DFT (r2SCAN) predicts that ZrTa2WC4 (space group Cmmm) (+3% biaxial strain in the (010) plane) has a density of electronic states g(E) within roughly 0.2 eV on either side of the Fermi level of 0.312 states/eV per atom. DFT-PBE gives Al4NiTi (space group Amm2, No. 38) (+1.5% shear deformation between [100] and [001]) a density of electronic states g(E) within roughly 0.2 eV on either side of the Fermi level of 0.539 states/eV per atom, an E(ε) − E(0) of 0.891 meV/atom and a shear stress σ_s of 1.298 GPa. DFT-PBE gives Co3Fe2Pd3 (space group P4mm, No. 99) (using the Fe2Co3Ni3 cell parameters) a density of electronic states g(E) within roughly 0.2 eV on either side of the Fermi level of 0.756 states/eV per atom, a spin polarization near the Fermi level of -24.06 % and a largest local spin magnetic moment μ_spin of 2.738 Bohr magnetons. DFT (r2SCAN) predicts that L12 Cu3Al (space group Pm-3m) has a density of electronic states g(E) within roughly 0.2 eV on either side of the Fermi level of 0.285 states/eV per atom and a ⟨v_F⟩ of 11.26 10⁵ m/s. DFT-PBE predicts that NaS4ScY2 (space group C2/m, No. 12) (uniaxial strain ε = -3% along [010]) (remark: doubtful: the average over energy may be far from the value at the Fermi level itself, and can even change the other way) has a density of electronic states g(E) within roughly 0.2 eV on either side of the Fermi level of 0.358 states/eV per atom. r2SCAN+D3(BJ) gives B2InN2Sb (space group P3m1, No. 156) a density of electronic states g(E) within roughly 0.2 eV on either side of the Fermi level of 0.122 states/eV per atom. LAK predicts that GeNi (space group Pm-3m, No. 221) has a density of electronic states g(E) within roughly 0.2 eV on either side of the Fermi level of 0.455 states/eV per atom and a ⟨v_F⟩ of 7.028 10⁵ m/s. DFT-PBE predicts that AgMo2Pt (space group Pmm2, No. 25) (uniaxial strain ε = +2% along [001]) has a density of electronic states g(E) within roughly 0.2 eV on either side of the Fermi level of 0.624 states/eV per atom, a ⟨v_F⟩ of 3.704 10⁵ m/s, an E(ε) − E(0) of 5.066 meV/atom and an axial stress under uniaxial loading (tensile positive) of 5.052 GPa. DFT-PBEsol predicts that Cr3GaMnSn (space group P4mm, No. 99) has a density of electronic states g(E) within roughly 0.2 eV on either side of the Fermi level of 0.858 states/eV per atom. DFT (LDA) gives BiTe (space group Fm-3m, No. 225) a density of electronic states g(E) within roughly 0.2 eV on either side of the Fermi level of 0.750 states/eV per atom and a ⟨v_F⟩ of 12.71 10⁵ m/s. DFT-PBE gives Si3Sn (space group P-4m2, No. 115) (using the GeSi3 cell parameters) (remark: doubtful) a density of electronic states g(E) within roughly 0.2 eV on either side of the Fermi level of 0.022 states/eV per atom. DFT-PBEsol predicts that GePt3 (space group C2/m, No. 12) (remark: doubtful) has a density of electronic states g(E) within roughly 0.2 eV on either side of the Fermi level of 0.233 states/eV per atom. DFT (LDA) gives diamond-cubic Ge (space group Fd-3m, No. 227) a density of electronic states g(E) within roughly 0.2 eV on either side of the Fermi level of 0.013 states/eV per atom. AM05 gives Hf2Nb (space group P-3m1, No. 164) (pressurized to 1 GPa) a density of electronic states g(E) within roughly 0.2 eV on either side of the Fermi level of 0.984 states/eV per atom. SCAN predicts that Pt3Hg (space group Pm-3m) (+1.6% biaxial strain in the (111) plane, other dimensions held) has a density of electronic states g(E) within roughly 0.2 eV on either side of the Fermi level of 0.998 states/eV per atom, a ⟨v_F⟩ of 3.896 10⁵ m/s, an E(ε) − E(0) of 10.92 meV/atom and a mean biaxial stress (tension positive) of 6.790 GPa. DFT (LDA) predicts that YZn (space group R-3m, No. 166) has a density of electronic states g(E) within roughly 0.2 eV on either side of the Fermi level of 1.220 states/eV per atom, a ⟨v_F⟩ of 3.320 10⁵ m/s, an energy per atom referenced to the CsCl-type structure of 257.8 meV/atom, a G_Hill of 19.98 GPa, an E_VRH of 53.12 GPa and a Poisson's ratio (Hill) of 0.330. DFT (r2SCAN) predicts that GeSiTi2 (space group Pmmm, No. 47) (+1% equibiaxial strain in (001), other strain components zero) has a density of electronic states g(E) within roughly 0.2 eV on either side of the Fermi level of 0.537 states/eV per atom. DFT-PBE predicts that CCo2FeSn (space group P4/mmm, No. 123) (+1.12% shear deformation between [001] and [110]) has a density of electronic states g(E) within roughly 0.2 eV on either side of the Fermi level of 0.682 states/eV per atom, a spin polarization near the Fermi level of 5.15 %, a largest local spin magnetic moment μ_spin of 1.302 Bohr magnetons, an E(ε) − E(0) of 0.345 meV/atom and a shear stress σ_s of 0.786 GPa. AM05 gives Pd4Pt (space group R-3m, No. 166) (uniaxial strain ε = +1% along [0001]) a density of electronic states g(E) within roughly 0.2 eV on either side of the Fermi level of 2.000 states/eV per atom. WC predicts that Al2CoNi2Ti (space group Amm2, No. 38) has a density of electronic states g(E) within roughly 0.2 eV on either side of the Fermi level of 0.628 states/eV per atom. DFT-PBEsol gives C4HfTa3 (space group Pm-3m, No. 221) (+3% equibiaxial strain in (111), other strain components zero) a density of electronic states g(E) within roughly 0.2 eV on either side of the Fermi level of 0.303 states/eV per atom. DFT-PBEsol predicts that CSc2 (space group P-3m1, No. 164) has a density of electronic states g(E) within roughly 0.2 eV on either side of the Fermi level of 0.909 states/eV per atom and a ⟨v_F⟩ of 2.095 10⁵ m/s. DFT-PBEsol gives Au2CoCu (space group C2/m, No. 12) (pressurized to 3 GPa) a density of electronic states g(E) within roughly 0.2 eV on either side of the Fermi level of 0.998 states/eV per atom, a spin polarization near the Fermi level of -72.18 % and a largest local spin magnetic moment μ_spin of 1.705 Bohr magnetons. TPSS gives SiSn3 (space group R3m, No. 160) a density of electronic states g(E) within roughly 0.2 eV on either side of the Fermi level of 0.064 states/eV per atom. DFT-PBE predicts that rutile O2Pt (space group P42/mnm, No. 136) has a density of electronic states g(E) within roughly 0.2 eV on either side of the Fermi level of 0.472 states/eV per atom. DFT-PBEsol gives AsIn4Sb3 (space group P3m1, No. 156) a density of electronic states g(E) within roughly 0.2 eV on either side of the Fermi level of 0.040 states/eV per atom. revPBE gives HfZr4N5 (space group I4/m) (+3.6% biaxial strain in the (100) plane, other dimensions held) a density of electronic states g(E) within roughly 0.2 eV on either side of the Fermi level of 0.362 states/eV per atom, an E(ε) − E(0) of 51.17 meV/atom and a mean biaxial stress (tension positive) of 16.97 GPa. DFT-PBEsol predicts that an ultrathin sheet of NbSe4W has a density of electronic states g(E) within roughly 0.2 eV on either side of the Fermi level of 0.589 states/eV per atom. LDA (VWN) predicts that Sr2N (space group R-3m) (+0.8% uniaxial strain along [0001]) has a density of electronic states g(E) within roughly 0.2 eV on either side of the Fermi level of 0.320 states/eV per atom and a ⟨v_F⟩ of 4.679 10⁵ m/s. DFT (LDA) gives CGe3 (space group C2/m, No. 12) (+2% equibiaxial strain in (010), other strain components zero) a density of electronic states g(E) within roughly 0.2 eV on either side of the Fermi level of 0.064 states/eV per atom. DFT-PBE predicts that CGe2Si2Sn (space group P3m1, No. 156) has a density of electronic states g(E) within roughly 0.2 eV on either side of the Fermi level of 0.270 states/eV per atom. WC predicts that hcp Ru (space group P63/mmc) (at 4 GPa) has a density of electronic states g(E) within roughly 0.2 eV on either side of the Fermi level of 0.797 states/eV per atom.